DFT results

GaBP<sub>2</sub> (R3m, rhombohedral) (-0.5% uniaxial deformation along [0001]) was studied in rSCAN, where its elastic strain energy equals 0.385 meV atom⁻¹ and its σ<sub>uniaxial</sub> (tensile > 0) equals -1.412 GPa. Within PET-OMat-S (machine-learned potential), Rb<sub>4</sub>ZrSe<sub>4</sub> (P-43m, cubic) ((110) in-plane biaxial strain of +2%) is found to have an elastic strain energy of 2.089 meV atom⁻¹ and a mean in-plane normal stress in the tension-positive convention of 0.406 GPa. WO<sub>3</sub> (tungsten(VI) oxide) (P4/nmm, tetragonal) ((001) in-plane biaxial strain of -3%) was studied in DFT (r2SCAN), where its elastic strain energy equals 35.55 meV atom⁻¹ and its mean in-plane normal stress in the tension-positive convention equals -12.62 GPa. Within PET-OMat-S (machine-learned potential), Mg<sub>2</sub>PdAg (P4/mmm, tetragonal) ((110) in-plane biaxial strain of +1.2%) is found to have an elastic strain energy of 1.919 meV atom⁻¹ and a mean in-plane normal stress in the tension-positive convention of 1.437 GPa. Within DFT (PBEsol), Ga5AlP4As2 (Cm) (-4.5% biaxial strain in the (100) plane) is found to have an elastic strain energy of 38.57 meV atom⁻¹ and a mean in-plane normal stress in the tension-positive convention of -6.822 GPa. Within PET-OMat-S (machine-learned potential), La<sub>3</sub>TiAl<sub>2</sub>O<sub>9</sub> (P4/mmm, tetragonal) (-1% uniaxial deformation along [110]) is found to have an elastic strain energy of 0.984 meV atom⁻¹ and a σ<sub>uniaxial</sub> (tensile > 0) of -2.755 GPa. Within PBE+D3(BJ), Al2AsSb (P-4m2) (+1% uniaxial strain along [110]) is found to have an elastic strain energy of 0.494 meV atom⁻¹ and a σ<sub>uniaxial</sub> (tensile > 0) of 0.633 GPa. WMoN<sub>2</sub> (P3m1, trigonal) (+2% biaxial (10-10) strain at constant perpendicular cell length) was studied in PET-MAD-S 1.6 (machine-learned potential), where its elastic strain energy equals 19.97 meV atom⁻¹ and its mean in-plane normal stress in the tension-positive convention equals 12.81 GPa. Within DFT (PBEsol), BaLiTeF (P4/nmm, tetragonal) (-2.4% biaxial (110) strain at constant perpendicular cell length) is found to have an elastic strain energy of 8.119 meV atom⁻¹ and a mean in-plane normal stress in the tension-positive convention of -2.351 GPa. Within MACE-MPA-0 (machine-learned potential), Na4Au3 (Cmmm) (+0.5% biaxial strain in the (001) plane) is found to have an elastic strain energy of 0.150 meV atom⁻¹ and a mean in-plane normal stress in the tension-positive convention of 0.210 GPa. Si<sub>2</sub>CGe (P3m1, trigonal) (-2.25% uniaxial deformation along [0001]) was studied in CHGNet 0.3.0 (machine-learned potential) (remark: doubtful: it relaxed to a cell whose proportions differ from the given one's by over 8%), where its elastic strain energy equals 2.861 meV atom⁻¹ and its σ<sub>uniaxial</sub> (tensile > 0) equals -3.041 GPa. ferroelectric orthorhombic zirconium dioxide (+2% biaxial (100) strain at constant perpendicular cell length) was studied in rigid-ion Morse (force field), where its elastic strain energy equals 17.90 meV atom⁻¹ and its mean in-plane normal stress in the tension-positive convention equals 12.02 GPa. NiCu<sub>7</sub> (Fm-3m, cubic) (+2% biaxial (001) strain at constant perpendicular cell length) was studied in DFT (PBEsol) (remark: doubtful), where its elastic strain energy equals 8.916 meV atom⁻¹. Within PET-MAD-S 1.6 (machine-learned potential), Li<sub>9</sub>Ge<sub>4</sub> (P6<sub>3</sub>/mmc, hexagonal) (+1.2% uniaxial deformation along [0001]) is found to have an elastic strain energy of 0.731 meV atom⁻¹ and a σ<sub>uniaxial</sub> (tensile > 0) of 1.242 GPa. Within GFN1-xTB (tight binding), AgCuCl<sub>2</sub> (P3m1, trigonal) ((0001) in-plane biaxial strain of -2.4%) is found to have an elastic strain energy of 3.885 meV atom⁻¹ and a mean in-plane normal stress in the tension-positive convention of -1.065 GPa. SC16 gallium(III) arsenide ((111) in-plane biaxial strain of -3%) was studied in DFT (LDA), where its elastic strain energy equals 18.45 meV atom⁻¹ and its mean in-plane normal stress in the tension-positive convention equals -4.989 GPa. Within PET-OMat-S (machine-learned potential), CuCo<sub>2</sub>InO<sub>4</sub> (C2/m, monoclinic) ((001) in-plane biaxial strain of +2%) is found to have an elastic strain energy of 7.986 meV atom⁻¹ and a mean in-plane normal stress in the tension-positive convention of 5.751 GPa. Within rigid-ion Morse (force field), Li<sub>2</sub>CoGeO<sub>4</sub> (P2/m, monoclinic) (uniaxially strained by +2% along [010], zero transverse strain) is found to have an elastic strain energy of 3.786 meV atom⁻¹ and a σ<sub>uniaxial</sub> (tensile > 0) of 6.585 GPa. Within PET-OMat-S (machine-learned potential), LaCrGe<sub>3</sub> (P6<sub>3</sub>/mmc, hexagonal) (+1.5% uniaxial deformation along [11-20]) is found to have an elastic strain energy of 2.116 meV atom⁻¹ and a σ<sub>uniaxial</sub> (tensile > 0) of 2.350 GPa. cubic BaZrO3 (Pm-3m) (+2% biaxial strain in the (110) plane, other dimensions held) was studied in rigid-ion Morse (force field), where its elastic strain energy equals 14.73 meV atom⁻¹ and its mean in-plane normal stress in the tension-positive convention equals 7.571 GPa. La<sub>3</sub>Sc<sub>3</sub>Tl<sub>2</sub>C<sub>2</sub> (P-4m2, tetragonal) ((001) in-plane biaxial strain of -3%) was studied in DFT (PBEsol), where its elastic strain energy equals 20.25 meV atom⁻¹ and its mean in-plane normal stress in the tension-positive convention equals -4.952 GPa. Within MACE-MPA-0+D3(BJ) (machine-learned potential), In₄S₂SeTe (No. 156) (+2% biaxial strain in the (0001) plane) is found to have an elastic strain energy of 5.463 meV atom⁻¹ and a mean in-plane normal stress in the tension-positive convention of 1.407 GPa. TiNi<sub>15</sub>Al<sub>4</sub> (P4/mmm, tetragonal) ((110) in-plane biaxial strain of +0.75%) was studied in EAM (force field), where its elastic strain energy equals 0.876 meV atom⁻¹ and its mean in-plane normal stress in the tension-positive convention equals 1.513 GPa. Within EAM (force field), WMo (Cmmm, orthorhombic) ((100) in-plane biaxial strain of -2%) is found to have an elastic strain energy of 21.32 meV atom⁻¹ and a mean in-plane normal stress in the tension-positive convention of -10.87 GPa. Within DFT (PBEsol), SnSi<sub>6</sub>C<sub>7</sub> (R3m, rhombohedral) (+1.5% uniaxial deformation along [1-100]) is found to have an elastic strain energy of 3.089 meV atom⁻¹ and a σ<sub>uniaxial</sub> (tensile > 0) of 5.996 GPa. Within DFT (PBEsol), NiAuSn6Bi2 (C2) (-0.75% biaxial strain in the (010) plane) (remark: doubtful) is found to have an elastic strain energy of 1.092 meV atom⁻¹. Within PET-MAD-S 1.6 (machine-learned potential), SrPtIn<sub>2</sub> (Cmcm, orthorhombic) (+4.5% [001]/[100] shear strain) is found to have an elastic strain energy of 8.259 meV atom⁻¹ and a shear stress of 2.382 GPa. AlPO<sub>4</sub> (aluminium phosphate) (I-4, tetragonal) ((001) in-plane biaxial strain of -0.75%) was studied in MACE-MPA-0 (machine-learned potential), where its elastic strain energy equals 0.232 meV atom⁻¹ and its mean in-plane normal stress in the tension-positive convention equals -0.304 GPa. Al<sub>4</sub>N<sub>3</sub>P (Pm, monoclinic) ((001) in-plane biaxial strain of +1.5%) was studied in PET-MAD-S 1.6 (machine-learned potential), where its elastic strain energy equals 5.137 meV atom⁻¹ and its mean in-plane normal stress in the tension-positive convention equals 4.365 GPa. Within PET-MAD-S 1.6+D3(BJ) (machine-learned potential), α-quartz germania (P3<sub>1</sub>21, trigonal) ((0001) in-plane biaxial strain of +1.2%) is found to have an elastic strain energy of 0.853 meV atom⁻¹ and a mean in-plane normal stress in the tension-positive convention of 0.832 GPa. Within DFT (r2SCAN), HgZnS2 (P63mc) (+2.4% uniaxial strain along [11-20], other dimensions held) is found to have an elastic strain energy of 3.565 meV atom⁻¹ and a σ<sub>uniaxial</sub> (tensile > 0) of 2.075 GPa. Within PET-OMat-S (machine-learned potential), Cd₄SSeTe₂ (No. 6) (+2.4% biaxial strain in the (001) plane, other dimensions held) is found to have an elastic strain energy of 9.890 meV atom⁻¹ and a mean in-plane normal stress in the tension-positive convention of 1.956 GPa.